First-principles data

transition-state theory on optB88-vdW//r2SCAN+rVV10 (no better than guessing on published processes) run on clean platinum (111) versus OH-terminated amorphous SiO2 (4.1 OH/nm²), initial uptake of MoOCl4 with no inhibitor, precursor partial pressure 10 Pa (remark: r2SCAN+rVV10 missed its lab check on sticking probabilities; first steps on ideal surfaces, not a film's selectivity; one patch of a glass that a learned potential made; the limits are for a further step that takes 1 s or no time; the slab has a lower form; this approach missed its lab check on selectivity; uptake on Pt(111) may be too high) finished: lower estimate of log10 of the relative uptake rate, Pt(111) vs. SiO2, at T = 400 °C = -0.6, lower estimate of log10 of the relative uptake rate, Pt(111) vs. SiO2, at T = 550 °C = -2.7, upper limit of log10(R_Pt(111)/R_SiO2) for uptake at 400 °C = 1.9, upper limit of log10(R_Pt(111)/R_SiO2) for uptake at 550 °C = 2.4